[r2SCAN+rVV10] Pca2_1 Hf₀.₅Zr₀.₅O₂(001) ferroelectric capacitor with Si-terminated MoSi₂(001) electrodes under short-circuit boundary conditions, 8 cation planes thick, ordered alloy, tetragonal MoSi2 strained to fit the film, abrupt single-domain model, polarization counted from cubic fluorite, polarized from bottom to top, with one O vacancy in the outermost layer at the top interface, one per 53 Å², neutral cell, planes counted from the interface that the polarization points away from (remark: not checked against measurements): out-of-plane polar cation-anion offset in cation plane 2 = 0.29 Å, out-of-plane polar cation-anion offset in cation plane 3 = 0.30 Å, out-of-plane polar cation-anion offset in cation plane 4 = 0.30 Å, out-of-plane polar cation-anion offset in cation plane 5 = 0.31 Å, out-of-plane polar cation-anion offset in cation plane 6 = 0.31 Å, out-of-plane polar cation-anion offset in cation plane 7 = 0.32 Å
[r2SCAN+rVV10] a shorted capacitor of polar (Pca21) Hf0.5Zr0.5O2 (001) on W(110) and under Mo(110), 8 cation planes thick, ordered alloy, bcc W and bcc Mo strained to fit the film, abrupt single-domain model, polarization counted from cubic fluorite, polarized away from the top interface, planes counted from the interface that the polarization points away from (remark: not checked against measurements): out-of-plane polar cation-anion offset in cation plane 2 = 0.29 Å, out-of-plane polar cation-anion offset in cation plane 3 = 0.30 Å, out-of-plane polar cation-anion offset in cation plane 4 = 0.30 Å, out-of-plane polar cation-anion offset in cation plane 5 = 0.31 Å, out-of-plane polar cation-anion offset in cation plane 6 = 0.31 Å, out-of-plane polar cation-anion offset in cation plane 7 = 0.31 Å
[r2SCAN+rVV10] short-circuited CoAl(110)/Hf₀.₅Zr₀.₅O₂(001)/CoAl(110) capacitor with a ferroelectric Pca2_1 film, 8 cation planes thick, ordered alloy, CsCl-type CoAl strained to fit the film, abrupt single-domain model, polarization counted from cubic fluorite, polarized from bottom to top, with one O moved from the film's outermost layer into the electrode at the bottom interface, one per 79 Å², neutral cell, planes counted from the interface that the polarization points away from (remark: not checked against measurements; the electrode is strained by up to 6.9%): out-of-plane polar cation-anion offset in cation plane 2 = 0.33 Å, out-of-plane polar cation-anion offset in cation plane 3 = 0.34 Å, out-of-plane polar cation-anion offset in cation plane 4 = 0.34 Å, out-of-plane polar cation-anion offset in cation plane 5 = 0.34 Å, out-of-plane polar cation-anion offset in cation plane 6 = 0.35 Å, out-of-plane polar cation-anion offset in cation plane 7 = 0.37 Å
[r2SCAN+rVV10] short-circuited ZrB₂(0001)/ZrO₂(001)/ZrB₂(0001) capacitor with a polar Pca2_1 film and B-terminated electrodes, 8-cation-layer film, ZrB₂ (AlB₂ structure) strained to the film lattice, abrupt monodomain model, polarization referenced to the cubic fluorite phase and pointing from the first layer to the last (remark: not checked against measurements): out-of-plane polar cation-anion offset in cation plane 2 = 0.30 Å, out-of-plane polar cation-anion offset in cation plane 3 = 0.32 Å, out-of-plane polar cation-anion offset in cation plane 4 = 0.32 Å, out-of-plane polar cation-anion offset in cation plane 5 = 0.33 Å, out-of-plane polar cation-anion offset in cation plane 6 = 0.34 Å, out-of-plane polar cation-anion offset in cation plane 7 = 0.34 Å
[r2SCAN+rVV10] short-circuited Mo(110)/Hf₀.₅Zr₀.₅O₂(001)/Mo(110) capacitor with a polar Pca2_1 film, 8 cation planes thick, ordered alloy, bcc Mo strained to fit the film, abrupt single-domain model, polarization counted from cubic fluorite, with 1 O added for each outermost cation at its top interface, polarized toward the top interface, planes counted from the interface that the polarization points away from (remark: not checked against measurements): out-of-plane polar cation-anion offset in cation plane 2 = 0.27 Å, out-of-plane polar cation-anion offset in cation plane 3 = 0.29 Å, out-of-plane polar cation-anion offset in cation plane 4 = 0.29 Å, out-of-plane polar cation-anion offset in cation plane 5 = 0.29 Å, out-of-plane polar cation-anion offset in cation plane 6 = 0.29 Å, out-of-plane polar cation-anion offset in cation plane 7 = 0.29 Å
[r2SCAN+rVV10] short-circuited TiN(111)/Hf₀.₅Zr₀.₅O₂(001)/TiN(111) capacitor with a polar Pca2_1 film and Ti-terminated electrodes, 8 cation planes thick, ordered alloy, rock-salt TiN strained to fit the film, abrupt single-domain model, polarization counted from cubic fluorite, polarized from bottom to top, with one O vacancy between cation planes 6 and 7 from the bottom, on a site that is fourfold in the bulk, one per 79 Å², neutral cell, planes counted from the interface that the polarization points away from (remark: not checked against measurements; the film became distorted at an interface): out-of-plane polar cation-anion offset in cation plane 2 = 0.26 Å, out-of-plane polar cation-anion offset in cation plane 3 = 0.26 Å, out-of-plane polar cation-anion offset in cation plane 4 = 0.27 Å, out-of-plane polar cation-anion offset in cation plane 5 = 0.27 Å, out-of-plane polar cation-anion offset in cation plane 6 = 0.27 Å, out-of-plane polar cation-anion offset in cation plane 7 = 0.17 Å
[r2SCAN+rVV10] short-circuited W(110)/Hf₀.₅Zr₀.₅O₂(001)/W(110) capacitor with a polar Pca2_1 film, 8 cation planes thick, ordered alloy, bcc W strained to fit the film, abrupt single-domain model, polarization counted from cubic fluorite, with Y in place of all the outermost cations and 1/2 O removed for each outermost cation at its top interface, polarized away from the top interface, planes counted from the interface that the polarization points away from (remark: not checked against measurements): out-of-plane polar cation-anion offset in cation plane 2 = 0.35 Å, out-of-plane polar cation-anion offset in cation plane 3 = 0.27 Å, out-of-plane polar cation-anion offset in cation plane 4 = 0.27 Å, out-of-plane polar cation-anion offset in cation plane 5 = 0.27 Å, out-of-plane polar cation-anion offset in cation plane 6 = 0.28 Å, out-of-plane polar cation-anion offset in cation plane 7 = 0.28 Å
[r2SCAN+rVV10] a shorted capacitor of polar (Pca21) HfO2 (001) between Ti-ended TiN(111) electrodes, 6 cation planes thick, rock-salt TiN strained to fit the film, abrupt single-domain model, polarization counted from cubic fluorite, planes counted from the interface that the polarization points away from (remark: not checked against measurements): out-of-plane polar cation-anion offset in cation plane 2 = 0.28 Å, out-of-plane polar cation-anion offset in cation plane 3 = 0.29 Å, out-of-plane polar cation-anion offset in cation plane 4 = 0.29 Å, out-of-plane polar cation-anion offset in cation plane 5 = 0.29 Å
[r2SCAN+rVV10] short-circuited NbN(110)/Hf₀.₅Zr₀.₅O₂(001)/NbN(110) capacitor with a ferroelectric Pca2_1 film, 8 cation planes thick, ordered alloy, rock-salt NbN strained to fit the film, abrupt single-domain model, polarization counted from cubic fluorite, planes counted from the interface that the polarization points away from (remark: not checked against measurements): out-of-plane polar cation-anion offset in cation plane 2 = 0.15 Å, out-of-plane polar cation-anion offset in cation plane 3 = 0.20 Å, out-of-plane polar cation-anion offset in cation plane 4 = 0.20 Å, out-of-plane polar cation-anion offset in cation plane 5 = 0.20 Å, out-of-plane polar cation-anion offset in cation plane 6 = 0.20 Å, out-of-plane polar cation-anion offset in cation plane 7 = 0.18 Å
[r2SCAN+rVV10] short-circuited Pt(110)/Hf₀.₅Zr₀.₅O₂(001)/Pt(110) capacitor with a polar Pca2_1 film, 8 cation planes thick, ordered alloy, fcc Pt strained to fit the film, abrupt single-domain model, polarization counted from cubic fluorite, polarized from bottom to top, with one O vacancy in the outermost layer at the top interface, one per 79 Å², neutral cell, planes counted from the interface that the polarization points away from (remark: not checked against measurements; the electrode is strained by up to 5.7%; an electrode reconstructed): out-of-plane polar cation-anion offset in cation plane 2 = 0.32 Å, out-of-plane polar cation-anion offset in cation plane 3 = 0.32 Å, out-of-plane polar cation-anion offset in cation plane 4 = 0.32 Å, out-of-plane polar cation-anion offset in cation plane 5 = 0.33 Å, out-of-plane polar cation-anion offset in cation plane 6 = 0.34 Å, out-of-plane polar cation-anion offset in cation plane 7 = 0.34 Å
[r2SCAN+rVV10] short-circuited Nb(110)/ZrO₂(001)/Nb(110) capacitor with a polar Pca2_1 film, 8 cation planes thick, bcc Nb strained to fit the film, abrupt single-domain model, polarization counted from cubic fluorite, planes counted from the interface that the polarization points away from (remark: not checked against measurements): out-of-plane polar cation-anion offset in cation plane 2 = 0.26 Å, out-of-plane polar cation-anion offset in cation plane 3 = 0.27 Å, out-of-plane polar cation-anion offset in cation plane 4 = 0.27 Å, out-of-plane polar cation-anion offset in cation plane 5 = 0.28 Å, out-of-plane polar cation-anion offset in cation plane 6 = 0.27 Å, out-of-plane polar cation-anion offset in cation plane 7 = 0.27 Å
[r2SCAN+rVV10] shorted MFM capacitor with a Pca21 Hf₀.₅Zr₀.₅O₂(001) ferroelectric layer and LaNiO₃(001) electrodes (NiO₂ termination), 8 cation planes thick, ordered alloy, cubic perovskite LaNiO3 strained to fit the film, abrupt single-domain model, polarization counted from cubic fluorite, planes counted from the interface that the polarization points away from (remark: not checked against measurements; the electrode is strained by up to 6.2%; an electrode reconstructed): out-of-plane polar cation-anion offset in cation plane 2 = 0.23 Å, out-of-plane polar cation-anion offset in cation plane 3 = 0.27 Å, out-of-plane polar cation-anion offset in cation plane 4 = 0.28 Å, out-of-plane polar cation-anion offset in cation plane 5 = 0.28 Å, out-of-plane polar cation-anion offset in cation plane 6 = 0.29 Å, out-of-plane polar cation-anion offset in cation plane 7 = 0.31 Å
[r2SCAN+rVV10] short-circuited WN(0001)/HfO₂(001)/WN(0001) capacitor with a polar Pca2_1 film and W-terminated electrodes, 8-cation-layer film, WN (NiAs structure) strained to the film lattice, abrupt monodomain model, polarization referenced to the cubic fluorite phase and pointing from the first layer to the last (remark: not checked against measurements; the electrode is strained by up to 6.7%): out-of-plane polar cation-anion offset in cation plane 2 = 0.29 Å, out-of-plane polar cation-anion offset in cation plane 3 = 0.30 Å, out-of-plane polar cation-anion offset in cation plane 4 = 0.30 Å, out-of-plane polar cation-anion offset in cation plane 5 = 0.31 Å, out-of-plane polar cation-anion offset in cation plane 6 = 0.31 Å, out-of-plane polar cation-anion offset in cation plane 7 = 0.31 Å
[r2SCAN+rVV10] short-circuited Ir(111)/HfO₂(001)/Ir(111) capacitor with a polar Pca2_1 film, 8 cation planes thick, fcc Ir strained to fit the film, abrupt single-domain model, polarization counted from cubic fluorite, planes counted from the interface that the polarization points away from (remark: not checked against measurements; the electrode is strained by up to 6.4%): out-of-plane polar cation-anion offset in cation plane 2 = 0.29 Å, out-of-plane polar cation-anion offset in cation plane 3 = 0.30 Å, out-of-plane polar cation-anion offset in cation plane 4 = 0.30 Å, out-of-plane polar cation-anion offset in cation plane 5 = 0.30 Å, out-of-plane polar cation-anion offset in cation plane 6 = 0.31 Å, out-of-plane polar cation-anion offset in cation plane 7 = 0.31 Å
[r2SCAN+rVV10] short-circuited IrAl(110)/Hf₀.₅Zr₀.₅O₂(001)/IrAl(110) capacitor with a ferroelectric Pca2_1 film, 8 cation planes thick, ordered alloy, CsCl-type IrAl strained to fit the film, abrupt single-domain model, polarization counted from cubic fluorite, polarized from bottom to top, with one O vacancy in the outermost layer at the top interface, one per 79 Å², neutral cell, planes counted from the interface that the polarization points away from (remark: not checked against measurements): out-of-plane polar cation-anion offset in cation plane 2 = 0.27 Å, out-of-plane polar cation-anion offset in cation plane 3 = 0.29 Å, out-of-plane polar cation-anion offset in cation plane 4 = 0.29 Å, out-of-plane polar cation-anion offset in cation plane 5 = 0.30 Å, out-of-plane polar cation-anion offset in cation plane 6 = 0.30 Å, out-of-plane polar cation-anion offset in cation plane 7 = 0.31 Å
[r2SCAN+rVV10] short-circuited RuAl(110)/Hf₀.₅Zr₀.₅O₂(001)/RuAl(110) capacitor with a ferroelectric Pca2_1 film, 8 cation planes thick, ordered alloy, CsCl-type RuAl strained to fit the film, abrupt single-domain model, polarization counted from cubic fluorite, polarized from bottom to top, with one O moved from the film's outermost layer into the electrode at the bottom interface, one per 79 Å², neutral cell, planes counted from the interface that the polarization points away from (remark: not checked against measurements): out-of-plane polar cation-anion offset in cation plane 2 = 0.29 Å, out-of-plane polar cation-anion offset in cation plane 3 = 0.29 Å, out-of-plane polar cation-anion offset in cation plane 4 = 0.30 Å, out-of-plane polar cation-anion offset in cation plane 5 = 0.30 Å, out-of-plane polar cation-anion offset in cation plane 6 = 0.30 Å, out-of-plane polar cation-anion offset in cation plane 7 = 0.31 Å
[r2SCAN+rVV10] short-circuited TiB₂(0001)/HfO₂(001)/TiB₂(0001) capacitor with a polar Pca2_1 film and B-terminated electrodes, 8-cation-layer film, TiB₂ (AlB₂ structure) strained to the film lattice, abrupt monodomain model, polarization referenced to the cubic fluorite phase and pointing from the first layer to the last (remark: not checked against measurements): out-of-plane polar cation-anion offset in cation plane 2 = 0.32 Å, out-of-plane polar cation-anion offset in cation plane 3 = 0.33 Å, out-of-plane polar cation-anion offset in cation plane 4 = 0.33 Å, out-of-plane polar cation-anion offset in cation plane 5 = 0.34 Å, out-of-plane polar cation-anion offset in cation plane 6 = 0.35 Å, out-of-plane polar cation-anion offset in cation plane 7 = 0.33 Å
[r2SCAN+rVV10] short-circuited Rh(110)/Hf₀.₅Zr₀.₅O₂(001)/Rh(110) capacitor with a polar Pca2_1 film, 8 cation layers, ordered alloy, fcc Rh strained to match the film, abrupt interfaces, single domain, polarization referenced to cubic fluorite, layers numbered along the polarization direction (remark: not checked against measurements): out-of-plane polar cation-anion offset in cation plane 2 = 0.30 Å, out-of-plane polar cation-anion offset in cation plane 3 = 0.31 Å, out-of-plane polar cation-anion offset in cation plane 4 = 0.31 Å, out-of-plane polar cation-anion offset in cation plane 5 = 0.31 Å, out-of-plane polar cation-anion offset in cation plane 6 = 0.32 Å, out-of-plane polar cation-anion offset in cation plane 7 = 0.34 Å
[r2SCAN+rVV10] TaN(001)/Pca2_1-HfO₂(001)/TaN(001) capacitor under short-circuit boundary conditions, single-domain film with 8 cation layers, abrupt contacts to rock-salt TaN strained to the film's lattice, zero of polarization at cubic fluorite, first layer at the contact that the polarization points away from (remark: not checked against measurements; the electrode is strained by up to 6.4%; an electrode reconstructed): out-of-plane polar cation-anion offset in cation plane 2 = 0.25 Å, out-of-plane polar cation-anion offset in cation plane 3 = 0.25 Å, out-of-plane polar cation-anion offset in cation plane 4 = 0.26 Å, out-of-plane polar cation-anion offset in cation plane 5 = 0.26 Å, out-of-plane polar cation-anion offset in cation plane 6 = 0.26 Å, out-of-plane polar cation-anion offset in cation plane 7 = 0.24 Å
[r2SCAN+rVV10] a shorted capacitor of polar (Pca21) Hf0.5Zr0.5O2 (001) between Co-ended CoSi2(001) electrodes, 8 cation planes thick, ordered alloy, fluorite-type CoSi2 strained to fit the film, abrupt single-domain model, polarization counted from cubic fluorite, polarized from bottom to top, with one O vacancy in the outermost layer at the top interface, one per 53 Å², neutral cell, planes counted from the interface that the polarization points away from (remark: not checked against measurements; the electrode is strained by up to 5.1%): out-of-plane polar cation-anion offset in cation plane 2 = 0.35 Å, out-of-plane polar cation-anion offset in cation plane 3 = 0.35 Å, out-of-plane polar cation-anion offset in cation plane 4 = 0.35 Å, out-of-plane polar cation-anion offset in cation plane 5 = 0.36 Å, out-of-plane polar cation-anion offset in cation plane 6 = 0.36 Å, out-of-plane polar cation-anion offset in cation plane 7 = 0.39 Å
[r2SCAN+rVV10] shorted MFM capacitor with a Pca21 HfO₂(001) ferroelectric layer and LaNiO₃(001) electrodes (NiO₂ termination), 8 cation planes thick, cubic perovskite LaNiO3 strained to fit the film, abrupt single-domain model, polarization counted from cubic fluorite, planes counted from the interface that the polarization points away from (remark: not checked against measurements; the electrode is strained by up to 6.6%; an electrode reconstructed): out-of-plane polar cation-anion offset in cation plane 2 = 0.24 Å, out-of-plane polar cation-anion offset in cation plane 3 = 0.28 Å, out-of-plane polar cation-anion offset in cation plane 4 = 0.28 Å, out-of-plane polar cation-anion offset in cation plane 5 = 0.28 Å, out-of-plane polar cation-anion offset in cation plane 6 = 0.29 Å, out-of-plane polar cation-anion offset in cation plane 7 = 0.31 Å
[r2SCAN+rVV10] short-circuited TaN(111)/Hf₀.₅Zr₀.₅O₂(001)/TaN(111) capacitor with a polar Pca2_1 film and Ta-terminated electrodes, 4 cation planes thick, ordered alloy, rock-salt TaN strained to fit the film, abrupt single-domain model, polarization counted from cubic fluorite, planes counted from the interface that the polarization points away from (remark: not checked against measurements; an electrode reconstructed): out-of-plane polar cation-anion offset in cation plane 2 = 0.35 Å, out-of-plane polar cation-anion offset in cation plane 3 = 0.36 Å